Calculated properties

- rhombohedral BiCaBaSbO₆ [No. 146]: r2SCAN+D3(BJ)-ATM calculated bandgap energy 2.72 eV
- tetragonal Ga₂La₃ [No. 139]: HSE06 calculated bandgap energy 0.00 eV
- tetragonal bismuth niobate (BiNbO₄) [No. 88]: PBEsol calculated bandgap energy 2.80 eV; vs measured: BiNbO4 (phase not stated): band gap 2.6 eV
- TaCo2Al2 [Fmmm]: rev-vdW-DF2 calculated bandgap energy 0.00 eV